DFT results

With DFT (r2SCAN), we obtain for Sc2Co3Ir [R-3m] an absorption cross section per unit volume of a small sphere in water from 400 to 700 nm of 13 μm²/μm³ and an absorption cross section per unit volume of a small sphere in water from 700 to 1350 nm of 3.9 μm²/μm³.
With DFT (r2SCAN), we obtain for Ca3Ge4 [P6_3/m] an average electron effective mass of 1.30 m_e.
Calculations on Ti3In [Pm-3m] with DFT (r2SCAN) yield a Ti-site Vzz of -1.39 ×10²¹ V/m², an electric field gradient asymmetry η at the titanium nucleus of 0.00, a Ti quadrupolar coupling constant CQ (absolute value) of 8.31 MHz, a highest-frequency Ti NQR line of 1.78 MHz and an In-site Vzz of 0.00 ×10²¹ V/m².
With DFT (r2SCAN), we obtain for BaIr3Zn2 [P6/mmm] a V/N of 18 Å³ per atom.
With DFT (r2SCAN), we obtain for V2Ni9Rh [P4/mmm] a g(EF) of 0.65 per eV per atom.
Calculations on AcWO4 [C2/c] with r²SCAN+U yield a V/N of 15 Å³ per atom.
With DFT (r2SCAN), we obtain for YScPdPt [Amm2] a compression modulus of 107 GPa.
With DFT (r2SCAN), we obtain for Zr2NbPt [Ama2] a number of electrons in occupied 4d states per Zr atom of 3.1, a barycentre of the filled part of the Zr 4d band referenced to the Fermi energy of -1.72 eV, a number of electrons in occupied 4d states per Nb atom of 4.2, a barycentre of the filled part of the Nb 4d band referenced to the Fermi energy of -1.66 eV, a number of electrons in occupied 5d states per Pt atom of 8.8 and a barycentre of the filled part of the Pt 5d band referenced to the Fermi energy of -3.83 eV.
Calculations on Zr4RhCu [I422] with DFT (r2SCAN) yield a compression modulus of 126 GPa.
Calculations on ZnAl4O7 [C2/c] with r²SCAN shifted to the HSE06 gap yield a direct-transition absorption onset at α = 1 × 10⁴ cm⁻¹ of 5.95 eV, a calculated offset of the absorption onset above the band gap of 0.10 eV, a direct-transition absorption onset at α = 10 × 10⁴ cm⁻¹ of 7.11 eV, an α_dir(589 nm) of 0.00 per μm and a theoretical maximum power conversion efficiency of a 0.5 μm thick solar cell from direct absorption of 0.0 %.
Calculations on Sc2Ni2Rh4P [I4/mmm] with DFT (r2SCAN) yield a total magnetic moment per atom of 0.1 μ_B/atom.
Calculations on Ac(OH)2Cl [Pnma] with r²SCAN + SOC yield a SOC-induced valence-band spin splitting of 0.00 meV, a k-linear spin-splitting coefficient of the valence band of 0.00 eV Å, a magnitude of the conduction-band spin splitting of 0.00 meV and a conduction band spin splitting parameter αc of 0.00 eV Å.